With r2SCAN, we obtain for Ag substituting for Ni in CeNi2 (space group Fd-3m) (1 in 16) an a-axis lattice constant of 7.185 angstrom, a mean dopant-site bond length (CN = 6) of 2.594 angstrom and a volumetric strain based on volume per atom of 2.781 %. Calculations on Bi substituting for S in PdPt3S4 (space group P42/m) (1 in 16) with r2SCAN yield an a-axis lattice constant of 6.502 angstrom, a unit-cell parameter c of 6.692 angstrom, a mean dopant-site bond length (CN = 4) of 2.602 angstrom and a volumetric strain based on volume per atom of 3.046 %.